Calculated properties

Calculations on the etch step (*O)3Si(OSi(CH3)3) + HF(g) → (*O)3SiF + Si(CH3)3(OH)(g) (HF replacing OSi(CH3)3) on amorphous SiO2 with 2.1 OSiMe3 and 2.1 OH per nm² (at the Si that starts bonded to O at 1.59, O at 1.61, O at 1.65 and O at 1.65 Å, whose 1.59 Å bond breaks, 1.45 nm² cell) with HSE06-D3(BJ)//r2SCAN+rVV10 (remark: one patch of a glass that a learned potential made; one site of one small amorphous model; the product has a lower form) yield a calculated E$_{LUMO}$ − E$_{HOMO}$ of the reacted thin slab (surface states counted, any gas product removed) of 6.50 eV, an E$_{HOMO}$ − E$_{vac}$ of the slab (after the step, any gaseous product desorbed) of -7.89 eV and a vacuum-referenced energy of the slab's lowest unoccupied state after reaction and desorption of any volatile product of -1.39 eV.